{"formula": "AgSc2", "sg": "C2/m, #12", "xc": "DFT (LDA)", "theoretical band gap Eg [eV]": 0.00}
{"formula": "P2Sn", "sg": "Pa-3, #205", "xc": "DFT (r2SCAN)", "average volume per atom [Å3/atom]": 21.0}
{"formula": "Al3As5Ga2InP", "sg": "Cm, #8", "xc": "DFT (PBEsol)", "formation energy [eV per atom]": -0.36}
{"formula": "Al2Ga2NP3(11-20) surface", "sg": "R3m, #160", "case": "5.5 Å film", "xc": "HISS", "E_vac − E_VBM [eV]": 6.14}
{"formula": "AgAlCu2(100) surface", "sg": "Pmmn, #59", "case": "8.6 Å film", "xc": "r2SCAN+rVV10", "work function [eV]": 4.86}
{"formula": "GeSc2Te", "sg": "P63/mmc, #194", "xc": "DFT (r2SCAN)", "near-Fermi-level density of states (DOS, window half-width ≈ 0.2 eV) [states/eV per atom]": 0.157}
{"formula": "AsBaCuS4", "sg": "I-4, #82", "case": "neutral interstitial S (S_i), 28-atom cell", "xc": "M11", "theoretical largest energy gap near the Fermi level [eV]": 6.802, "theoretical E_gap (HOMO-LUMO) [eV]": 6.802}
{"formula": "CsHgBiF6", "sg": "P312", "xc": "DFT (r2SCAN)", "theoretical Eg^dir [eV]": 3.897}
{"formula": "Al2B5N7", "sg": "Cm, #8", "case": "neutral Al vacancy (VAl), 70-atom cell, from the pure elements", "xc": "rVV10", "remark": "doubtful: the cell isn't fully relaxed", "ΔEf [eV]": 7.23}
{"formula": "BaO9Si4", "sg": "P-6c2, #188", "xc": "DSH", "theoretical largest energy gap near the Fermi level [eV]": 8.481, "theoretical E_gap (HOMO-LUMO) [eV]": 8.481}
{"formula": "Y2InN", "sg": "Cmcm", "case": "(110) surface, 10.3 Å film", "xc": "DFT (PBEsol)", "near-Fermi-level density of states (DOS, window half-width ≈ 0.2 eV) [states/eV per atom]": 0.630}
{"formula": "Zn2HfGeO6", "sg": "R3", "xc": "SevenNet-0 (machine-learned potential)", "bulk modulus B0 [GPa]": 146}